Formula & System & Method & Remark & log10 of the association constant at 25 °C \\
\hline
ligand substitution [Zn(H$_2$O)$_6$]²⁺ + C$_2$H$_3$N$_4$⁻ ⇄ [Zn(C$_2$H$_3$N$_4$)(H$_2$O)$_5$]⁺ + H$_2$O in aqueous medium & ligand, in any protonation state: 3-amino-1,2,4-triazole & ωB97M-V/SMD//B3LYP-D4 with 12 explicit outer waters plus a DLPNO-CCSD(T) correction found without them & the same calculation in ωB97M-V/SMD missed its lab check; the method's mean absolute error on like measurements is 2.3 log units & 6.0 \\